Computed values

| Formula | Space group | Case | Functional | Remark | Result | measured |
|---|---|---|---|---|---|---|
| Ra3Ba3IrAu intermetallic | R3, No. 146 | - | DFT (r2SCAN) | - | formation energy -0.33 eV per atom | - |
| thorium vanadium nitride ThVN3 | R3c, No. 161 | temperature: 300 | Boltzmann equation in r²SCAN | - | mean lattice thermal conductivity in r2SCAN at 300 K 5.1 W/(m K); lattice thermal conductivity in its worst direction at 300 K by the Boltzmann equation in r2SCAN 5.04 W/(m K); ratio of the best direction's lattice thermal conductivity to the worst's at 300 K by the Boltzmann equation in r2SCAN 1.02; mean width of the phonons, as a share of their frequency, at 300 K by the Boltzmann equation in r2SCAN 2.87 %; share of the lattice thermal conductivity that is tunnelling between modes at 300 K by the Boltzmann equation in r2SCAN 10.53 % | - |
| Re4FeOs3 | P-6m2 | - | DFT (r2SCAN) | - | volume 14.0 Å³ per atom | - |
| GaP | P42/mnm | - | Boltzmann equation in the hybrid HSE06 | - | share of the lattice thermal conductivity that is tunnelling between modes at 300 K by the Boltzmann equation in HSE06 0.15 %; ratio of the best direction's lattice thermal conductivity to the worst's at 300 K by the Boltzmann equation in HSE06 1.38; lattice thermal conductivity in its worst direction at 300 K by the Boltzmann equation in HSE06 51.49 W/(m K); mean width of the phonons, as a share of their frequency, at 300 K by the Boltzmann equation in HSE06 0.65 %; mean lattice thermal conductivity in HSE06 at 300 K 58.0 W/(m K) | GaP (F-43m): thermal conductivity = 110 W/(m K) (300 K) |
| chalcopyrite GaCuTe2 | - | - | r²SCAN+rVV10 | - | density 6.00 g/cm³; energy above competing phases -33 meV/atom; cohesive energy 3.36 eV/atom | density = 5.95 g/cm³ (chalcopyrite, 298 K), cohesive energy = 3.239 eV per atom (heat of atomization) |
| potassium gold sulfide KAuS | Cmcm, No. 63 | - | DD-RSH-CAM with spin-orbit coupling | - | calculated excess of the least direct gap over the band gap by DD-RSH-CAM 0.24 eV | - |
| VO5As | C2, No. 5 | - | DFT (r2SCAN) | - | density 4.00 g/cm³; energy above competing phases 12 meV/atom; cohesive energy 4.96 eV/atom | - |
| hafnium zirconium ruthenium telluride HfZrRu2Te2 | P-4m2, No. 115 | (112) surface | DFT (r2SCAN) | - | surface energy 1.42 J/m² | - |
| Cr3BeSiB4 | Imm2 | - | r²SCAN with the coupling to phonons | - | Sommerfeld coefficient γ in r2SCAN 9.04 mJ/(mol K²) | - |
| V2MoGe2 | P4/mbm | - | DFT (r2SCAN) | - | formation energy -0.17 eV per atom | - |
| CaB2O4-I | - | - | DFT (r2SCAN) | - | static dielectric constant 7.3 | - |
| Mn16Ge3SbTe8 | C2/m, No. 12 | - | DFT (r2SCAN) | - | net magnetic moment 0.00 μB per atom | - |
| SnMgSbAs | I212121, No. 24 | wavelength: 850, thickness: 1000, diameter: 20, bias: 1, gap: HSE06, bands: hse06, electron mobility: 4241, hole mobility: 324 | HSE06, with r²SCAN's spin-orbit correction | with an input set by hand | calculated band gap in the photodiode 0.75 eV | - |
| K2(NO3)(N3) | P-421m | - | r²SCAN+rVV10 | - | bulk modulus 28 GPa | - |
| barium nickel oxide Ba3NiO5 | I4/mcm, No. 140 | - | a learned potential, on a structure that the potential relaxed and DFT didn't | - | volume by a learned potential, on a structure that it relaxed and DFT didn't 16.72 Å³ per atom; formation energy by a learned potential, on a structure that it relaxed and DFT didn't -2.263 eV per atom; energy above rivals by a learned potential, on a structure that it relaxed and DFT didn't 104 meV per atom | - |
| thortveitite-type In2Si2O7 | - | - | r²SCAN, without spin-orbit coupling, over all directions | - | mean electron effective mass 0.39 electron masses | - |
| Ba8HfTi7O24 | I4mm | (211) surface | DFT (r2SCAN) | may be polar | surface energy 1.34 J/m² | - |
| Sc4SbTeBr4 | P2/m, No. 10 | - | DFT (r2SCAN) | - | bulk modulus 19 GPa | - |
| W4Al3B4 | Immm | - | DFT (PBEsol) | - | calculated band gap 0.00 eV | - |
| Ti2N2F | I4/mmm, No. 139 | - | DFT (r2SCAN) | - | density 4.51 g/cm³; energy above competing phases -27 meV/atom; cohesive energy 6.29 eV/atom; states at Fermi level 0.39 per eV per atom | - |
| sulvanite-type Cu3VTe4 | P-43m | temperature: 300 | derived from AMSET without the carriers' screening of phonons (r²SCAN's bands fitted to HSE06's, with spin-orbit coupling), and from the phonons' Boltzmann equation (r²SCAN) | - | peak figure of merit with electrons at 900 K for the lattice scaled from 300 K 1.47 | - |
| Mo2Hf2KRbCs2N8 | Pca21, No. 29 | (101) surface | DFT (r2SCAN) | perhaps lowered by a distortion | surface energy 1.16 J/m² | - |
| Y2Te3S2 | Cmcm, No. 63 | - | DFT (r2SCAN) | - | net magnetic moment 0.00 μB per atom | - |
| (C2H6)(CH4)(HCl)2(PCl2F) | P-1, No. 2 | - | r²SCAN+rVV10 | - | volume 13.6 Å³ per atom | - |
| orthorhombic SiS2 | - | (210) surface | r²SCAN+rVV10 | - | surface energy 0.12 J/m² | - |
| Mg8AgLu2LiS12 | C2, No. 5 | temperature: 300 | Boltzmann equation in the hybrid HSE06 | - | mean lattice thermal conductivity at 300 K by the Boltzmann equation in HSE06 1.33 W/(m K); lattice thermal conductivity in its worst direction at 300 K by the Boltzmann equation in HSE06 1.23 W/(m K); ratio of the best direction's lattice thermal conductivity to the worst's at 300 K by the Boltzmann equation in HSE06 1.14; mean width of the phonons, as a share of their frequency, at 300 K by the Boltzmann equation in HSE06 4.50 % | - |
| Bi2NaSb3O11 | Pn-3, No. 201 | - | DFT (r2SCAN) | - | density 7.55 g/cm³; energy above competing phases -5 meV/atom; cohesive energy 4.22 eV/atom | - |
| Rb2Si4O9 | P-1 | temperature: 300 | hybrid DFT (HSE06) | - | lattice thermal conductivity in its best direction at 300 K by the Boltzmann equation in HSE06 2.10 W/(m K); mean lattice thermal conductivity with one isotope of each element at 300 K by the Boltzmann equation in HSE06 1.29 W/(m K); share of the heat-carrying phonons' scattering that is by four-phonon collisions at 300 K by the Boltzmann equation in HSE06 27.5 %; free path beyond which half of the heat is carried at 300 K by the Boltzmann equation in HSE06 1.8 nm; lattice thermal conductivity along a at 300 K by the Boltzmann equation in HSE06 2.10 W/(m K); lattice thermal conductivity along b at 300 K by the Boltzmann equation in HSE06 0.62 W/(m K) | - |
| Hf2Au3 intermetallic | I4/mmm, No. 139 | - | r²SCAN+rVV10 | - | formation energy -0.55 eV per atom | - |
| magnesium niobium oxide MgNb6O16 | P1, No. 1 | temperature: 300 | DFT (r2SCAN) | - | lattice thermal conductivity in its best direction at 300 K by the Boltzmann equation in r2SCAN 5.27 W/(m K); mean lattice thermal conductivity with one isotope of each element at 300 K by the Boltzmann equation in r2SCAN 3.26 W/(m K); share of the heat-carrying phonons' scattering that is by four-phonon collisions at 300 K by the Boltzmann equation in r2SCAN 11.2 %; free path beyond which half of the heat is carried at 300 K by the Boltzmann equation in r2SCAN 3.5 nm; lattice thermal conductivity along a at 300 K by the Boltzmann equation in r2SCAN 2.36 W/(m K); lattice thermal conductivity along b at 300 K by the Boltzmann equation in r2SCAN 2.39 W/(m K) | - |
| A15 Ta3Sb | - | (321) surface | DFT (PBEsol) | - | surface energy 2.27 J/m² | - |
| cubic SnMg2 | - | - | r²SCANh | - | net magnetic moment 0.00 μB per atom | - |